DFT results

Crystal & Case & Functional & Remark & Log10 of the reaction probability per collision from the gas (300 °C, if the layer doesn't block it) \\
\hline
the reaction CH3OH* → CH3O* + H* on Ir(211) precovered with 1.6 hfac per nm² & 1.82 nm² cell, hfac: hexafluoroacetylacetonate & harmonic transition-state theory on r2SCAN+rVV10//rev-vdW-DF2 & the same calculation in rev-vdW-DF2 missed its lab check on clean surfaces' barriers; any barrier to entering the layer is left out & 0.0 \\
the reaction Ru(MeCp)2* → Ru(cyclo[C(CH2)CHCHCHCH])(MeCp)* + H* on Ru(0001) precovered with 7.5 CO per nm² & 1.59 nm² cell & harmonic transition-state theory on r2SCAN+rVV10//rev-vdW-DF2 & the same calculation in rev-vdW-DF2 missed its lab check on clean surfaces' barriers; any barrier to entering the layer is left out; may be too fast, as any rise to the separated fragments isn't counted & 0.0 \\
CH$_{3}$CH$_{2}$I* → CH$_{3}$CHI* + H* on Rh(111) precovered with 3.0 PF$_{3}$/nm² & 1.01 nm² cell & harmonic transition-state theory on optB88-vdW//rev-vdW-DF2 & the same calculation in rev-vdW-DF2 missed its lab check on clean surfaces' barriers; the barrier may be too high, as the path starts above the reactants' lowest state; any barrier to entering the layer is left out; only an estimate, as no saddle converged; may be too fast, as any rise to the separated fragments isn't counted; a reactant or product has no intact minimum; further bonds break past the saddle & 0.0 \\
CH$_{3}$OH* → CH$_{3}$O* + H* on Mo(321) precovered with 3.6 N(CH$_{3}$)$_{2}$/nm² & 1.11 nm² cell & harmonic transition-state theory on optB88-vdW//rev-vdW-DF2 & the same calculation in rev-vdW-DF2 missed its lab check on clean surfaces' barriers; any barrier to entering the layer is left out & -1.8 \\